DFT results

- Au3In2Ag (C2/m): PBEsol density of states within about 0.2 eV of the Fermi level 0.261 states/eV per atom
- NbVC (P3m1), (11$\bar{2}$0) biaxial strain, ε$_∥$ = +4.5%, ε$_⊥$ = 0: PBE density of states within about 0.2 eV of the Fermi level 0.579 states/eV per atom
- GeScSbTe$_4$ (R3m), (0001) biaxial strain, ε$_∥$ = +1.6%, ε$_⊥$ = 0: rev-vdW-DF2 (remark: doubtful) density of states within about 0.2 eV of the Fermi level 0.053 states/eV per atom
- infinite-layer CaCuO$_2$, (001) biaxial strain, ε$_∥$ = +3.6%, ε$_⊥$ = 0: LDA density of states within about 0.2 eV of the Fermi level 0.199 states/eV per atom, mean Fermi velocity 6.076 10⁵ m/s, energy relative to the unstrained cell 42.16 meV/atom, mean in-plane stress, positive in tension 16.18 GPa
- Ag$_2$CuAl$_2$ (I4/mmm): PBE density of states within about 0.2 eV of the Fermi level 0.194 states/eV per atom
- Ag$_2$CoSn (Pm): PBEsol density of states within about 0.2 eV of the Fermi level 0.779 states/eV per atom, spin polarisation near the Fermi level -54.16 %, largest spin moment on one atom 1.399 μB
- InGaPSb (R3m), -1.6% uniaxial strain along [0001]: PBE density of states within about 0.2 eV of the Fermi level 0.142 states/eV per atom
- In$_2$O$_2$Te (I4/mmm), at the lattice parameters of Bi$_2$O$_2$Te: PBE density of states within about 0.2 eV of the Fermi level 0.464 states/eV per atom